Within HSE06, the (010) surface of Fe2Co2Al7 [C2/m] (3.7 Å film) (remark: doubtful: it includes the strain energy of another functional's geometry) is found to have a surface energy σ of 1.9 J m⁻².
The (010) surface of Ge3Se4 [C2/m] (3.7 Å film) was studied in r²SCAN, where its surface energy σ equals 0.2 J m⁻².
Within r2SCAN+rVV10, the (001) surface of Gd2S3-type yttrium oxide [#62] (thickness t = 6.4 Å) is found to have a surface energy σ of 1.8 J m⁻². Measurements on Y2O3 (cubic, Ia-3) find a mean surface energy of 1.66 J/m² (surface enthalpy).
The (010) surface of V₅Co [#65] (thickness t = 6.1 Å) was studied in r²SCAN, where its surface energy σ equals 3.2 J m⁻².
The (010) surface of NbRhNi [#38] (thickness t = 3.6 Å) was studied in HSEsol (remark: doubtful: it includes the strain energy of another functional's geometry), where its surface energy σ equals 2.8 J m⁻².
Within PBEsol, the (100) surface of Pt3Si [Pnma] (13.8 Å film) is found to have a surface energy σ of 2.0 J m⁻².
The (110) surface of CoPt₈ [#139] (thickness t = 11.7 Å) was studied in CHGNet 0.3.0 (machine-learned potential), where its surface energy σ equals 1.2 J m⁻².
The (101̄0) surface of UHg₂ [#191] (thickness t = 13.2 Å) was studied in PBEsol, where its surface energy σ equals 1.2 J m⁻².